Computed values

formula, space group, case, theory, remark, surface formation energy [J/m2]
hexagonal Hf₄InGaN₂, P6̄m2, "(112̄0) facet, d_slab = 4.8 Å", HISS, doubtful: it includes the strain energy of another functional's geometry, 1.97
monoclinic Ti₄MoBi, C2/m, "(100) facet, d_slab = 14.3 Å", r2SCAN+SOC, doubtful: it includes the strain energy of another functional's geometry, 2.21
orthorhombic ZnVO₃, Pnma, "(100) facet, d_slab = 5.1 Å", hybrid DFT (HSE06), doubtful: it includes the strain energy of another functional's geometry, 0.80
cubic Mn₂Rh₆B, Fm3̄m, "(111) facet, d_slab = 8.9 Å", DFT (r2SCAN), -, 2.04
tetragonal ZrTiCoPd, P4mm, "(110) facet, d_slab = 6.3 Å", DFT-PBEsol, -, 1.84
Sr2YSbO6, R-3, "(11-20) surface, 8.8 Å film", SevenNet-l3i5+D3(BJ) (machine-learned potential), -, 1.37
YbZnPb, P63mc, "(10-10) surface, 8.1 Å film", GAM, doubtful: it includes the strain energy of another functional's geometry, 0.64
Rh3Pd, P4/mmm, "(110) surface, 7.6 Å film", r2SCAN+SOC, doubtful: it includes the strain energy of another functional's geometry, 2.41
MgHfZn2, Fm-3m, "(110) surface, 9.1 Å film", hybrid DFT (HSE06), doubtful: it includes the strain energy of another functional's geometry, 1.33
orthorhombic CsClF₂, Pnnm, "(001) facet, d_slab = 9.7 Å", DFT (r2SCAN), -, 0.16
tetragonal BaPd₄Ge₄, I4/m, "(101) facet, d_slab = 8.3 Å", MACE-MPA-0 (machine-learned potential), -, 0.74
tetragonal Zr₅RuFe₄, P4/mmm, "(110) facet, d_slab = 6.7 Å", DFT-PBEsol, -, 2.28
tetragonal SrCo₂N₂, I4/mcm, "(100) facet, d_slab = 12.0 Å", r2SCAN+rVV10, -, 2.32
Nb4SnC2P, P-6m2, "(11-20) surface, 6.5 Å film", SevenNet-l3i5 (machine-learned potential), -, 1.79
rhombohedral MgTiN₂, R3̄m, "(112̄0) facet, d_slab = 13.5 Å", DFT (r2SCAN), -, 2.56
Rb2CuTaSe4, Fddd, "(010) surface, 17.3 Å film", r2SCAN+SOC, doubtful: it includes the strain energy of another functional's geometry, 0.24
rhombohedral Hf₃NbN₄, R3̄m, "(112̄0) facet, d_slab = 6.3 Å", DFT (r2SCAN), -, 2.71
tetragonal V₅Cr₄Ni, P4/mmm, "(110) facet, d_slab = 6.1 Å", HSEsol, doubtful: it includes the strain energy of another functional's geometry, 3.39
Ca2Cu3O5, Cmmm, "(100) surface, 7.7 Å film", SevenNet-l3i5 (machine-learned potential), -, 0.88
arsenopyrite-type rhodium diantimonide, -, "(001) facet, d_slab = 9.0 Å", PET-OMat-S+D3(BJ) (machine-learned potential), -, 1.24
tetragonal TaV₂Co₅, I4/mmm, "(100) facet, d_slab = 3.6 Å", DFT (r2SCAN), doubtful: it includes the strain energy of another functional's geometry, 2.87
orthorhombic In₂AlSb₃, Cmc2₁, "(010) facet, d_slab = 9.1 Å", hybrid DFT (HSE06), doubtful: it includes the strain energy of another functional's geometry, 0.29
orthorhombic copper cadmium germanium selenide, -, "(110) facet, d_slab = 10.4 Å", DFT-PBEsol, -, 0.26
cubic ScTiIrNi, F4̄3m, "(110) facet, d_slab = 8.8 Å", MACE-MPA-0 (machine-learned potential), -, 1.35